crystal & symmetry & case & method & remark & result \\
\hline
4H-carborundum & - & Mo in an interstitial position, 4H polytype, charge +3, spin 3/2, about C3v symmetry, nucleus: Si with 4 C at 1.87 to 1.88 Å, 3.97 Å from the atom with the most spin, mean of 3 alike & DD-PBE0 on HSE06 geometries & the ground state is unsure & Voronoi atomic spin population ρ 0.010 electrons \\
hexagonal lanthanum sesquioxide & - & substitutional Co impurity at the La site, charge +3, spin 5/2, about Cs symmetry, nucleus: Co with 4 O at 1.79 to 1.83 Å, part of the defect and with the most spin & hybrid DFT (HSE06) & a lower, rearranged state exists & Voronoi atomic spin population ρ 3.254 electrons; l = 0 projected spin population in the atom's PAW sphere -0.011 electrons; p-projected spin magnetization within the atom's PAW sphere 0.071 electrons; d-orbital spin population in the atom's PAW sphere 3.151 electrons \\
monoclinic hafnium(IV) oxide & - & substitutional N impurity at the O site neighboring a substitutional Sc impurity at the Hf site, charge -1, spin 1/2, on the O site with 4 Hf at a mean 2.20 Å, about C1 symmetry, nucleus: Sc with 6 O at 2.02 to 2.24 Å and 1 N at 2.53 Å, part of the defect, 2.53 Å from the atom with the most spin & hybrid DFT (HSE06) & this charge is never the stable one & Voronoi atomic spin population ρ 0.026 electrons; p-projected spin magnetization within the atom's PAW sphere 0.004 electrons; d-orbital spin population in the atom's PAW sphere 0.017 electrons \\
baddeleyite (zirconium(IV) oxide) & - & substitutional Hf impurity at the Zr site neighboring a substitutional N impurity at the O site, charge +2, spin 1/2, on the O site with 3 Zr at a mean 2.09 Å, about C1 symmetry, nucleus: Hf with 6 O at 2.06 to 2.25 Å and 1 N at 2.24 Å, part of the defect, 2.24 Å from the atom with the most spin & r2SCAN on HSE06 geometries & - & Voronoi atomic spin population ρ -0.006 electrons \\
Si2N2O (disilicon dinitride oxide) & Cmc2_1, no. 36 & substitutional vanadium impurity at the Si site, charge -2, spin 3/2, about C1 symmetry, nucleus: Si with 1 O at 1.65 Å and 3 N at 1.65 to 1.76 Å, 2.99 Å from the atom with the most spin & PBEsol on HSE06 geometries & - & Voronoi atomic spin population ρ 0.028 electrons \\
monoclinic gallium sesquioxide & - & substitutional Fe impurity at the Ga site neighboring a substitutional Li impurity at the Ga site, charge -1, spin 2, on the Ga site with 4 O at a mean 1.84 Å and the Ga site with 6 O at a mean 2.00 Å, about C1 symmetry, nucleus: Fe with 6 O at 1.70 to 2.12 Å, part of the defect and with the most spin & r2SCAN on HSE06 geometries & - & Voronoi atomic spin population ρ 3.349 electrons \\
HfZrO4 (hafnium zirconate) & Pc, no. 7 & substitutional F impurity at the O site neighboring a substitutional F impurity at the O site, polar orthorhombic phase, Hf and Zr in alternate (001) planes, charge -1, spin 1/2, on the O site with 1 Hf and 2 Zr at a mean 2.11 Å and the O site with 1 Hf and 2 Zr at a mean 2.11 Å, about C1 symmetry, nucleus: Hf with 7 O at 2.04 to 2.23 Å, 3.5 Å from the atom with the most spin & DD-PBE0 on HSE06 geometries & this charge is never the stable one & Voronoi atomic spin population ρ 0.059 electrons \\
diamond cubic elemental silicon & Fd-3m, no. 227 & In on a lattice site neighboring Co in an interstitial position, charge 0, spin 1, about C3v symmetry, nucleus: Si with 4 Si at 2.35 to 2.36 Å, 4.52 Å from the atom with the most spin, mean of 3 alike & PBEsol on HSE06 geometries & - & Voronoi atomic spin population ρ 0.007 electrons \\
C (carbon) & Fd-3m, no. 227 & Mg on a lattice site neighboring Sn on a lattice site, charge +1, spin 1/2, about Cs symmetry, nucleus: Sn with 6 C at 1.97 to 2.31 Å and 1 Mg at 2.26 Å, part of the defect, 1.99 Å from the atom with the most spin & DD-PBE0 on HSE06 geometries & - & Voronoi atomic spin population ρ 0.011 electrons \\
C-type yttrium sesquioxide & - & substitutional Al impurity at the Y site neighboring a vacant O site, charge +1, spin 1/2, on the Y site with 6 O at a mean 2.28 Å, about C1 symmetry, nucleus: Y with 5 O at 2.20 to 2.39 Å, 4.04 Å from the atom with the most spin & DD-PBE0 on HSE06 geometries & - & Voronoi atomic spin population ρ 0.194 electrons \\
wurtzite aluminium nitride & P6_3mc, no. 186 & substitutional Hf impurity at the Al site neighboring a substitutional Zr impurity at the Al site, charge 0, spin 1, about Cs symmetry, nucleus: Zr with 5 N at 2.09 to 2.79 Å, part of the defect and with the most spin & DD-PBE0 on HSE06 geometries & the ground state is unsure & Voronoi atomic spin population ρ 0.756 electrons \\
alpha-aluminum(III) oxide & - & substitutional Hf impurity at the Al site neighboring a native O interstitial, charge 0, spin 1/2, about C1 symmetry, nucleus: Al with 7 O at 1.88 to 2.12 Å, 1.98 Å from the atom with the most spin & PBEsol on HSE06 geometries & this charge is never the stable one & Voronoi atomic spin population ρ -0.003 electrons \\
wurtzite gallium mononitride & - & substitutional B impurity at the Ga site neighboring a substitutional Mn impurity at the Ga site, charge +1, spin 3/2, about C1 symmetry, nucleus: Mn with 4 N at 1.87 to 1.94 Å, part of the defect and with the most spin & r2SCAN on HSE06 geometries & - & Voronoi atomic spin population ρ 2.933 electrons \\
zinc-blende gallium monoarsenide & F-43m, no. 216 & substitutional Ir impurity at the Ga site, charge +1, spin 1/2, about C3v symmetry, nucleus: Ga with 4 As at 2.44 to 2.48 Å, 4.08 Å from the atom with the most spin, mean of 3 alike & PBEsol on HSE06 geometries & sensitive to the k-mesh & Voronoi atomic spin population ρ 0.033 electrons \\
diamond-cubic germanium & Fd-3m, no. 227 & Bi–vacancy pair (E center), at the measured lattice, charge 0, spin 1/2, about Cs symmetry, nucleus: Bi with 3 Ge at 2.76 to 2.77 Å, part of the defect, 3.28 Å from the atom with the most spin & DD-PBE0 on HSE06 geometries & probably depends on the cell's size; sensitive to the k-mesh & Voronoi atomic spin population ρ 0.004 electrons \\
β-trisilicon tetranitride & P6_3/m, no. 176 & substitutional P impurity at the Si site neighboring a substitutional Ti impurity at the Si site, charge -2, spin 1/2, about C1 symmetry, nucleus: Ti with 4 N at 1.93 to 1.99 Å, part of the defect and with the most spin & r2SCAN on HSE06 geometries & - & Voronoi atomic spin population ρ 0.802 electrons \\
ZB indium monophosphide & - & substitutional C impurity at the P site neighboring a vacant P site, charge +1, spin 1/2, about Cs symmetry, nucleus: P with 4 In at 2.53 to 2.58 Å, 2.53 Å from the atom with the most spin & r2SCAN on HSE06 geometries & this charge is never the stable one & Voronoi atomic spin population ρ 0.043 electrons \\
ZrSiO4 & I41/amd & F on O's site next to N on O's site, charge -1, spin 1/2, about Cs symmetry, nucleus: Zr with 7 O at 2.15 to 2.32 Å and 1 F at 2.26 Å, with the most spin & hybrid DFT (HSE06) & this charge is never the stable one & Voronoi atomic spin population ρ 0.728 electrons; l = 0 projected spin population in the atom's PAW sphere 0.067 electrons; p-projected spin magnetization within the atom's PAW sphere -0.004 electrons; d-orbital spin population in the atom's PAW sphere 0.584 electrons; atomic f spin population ρf (PAW sphere) 0.001 electrons \\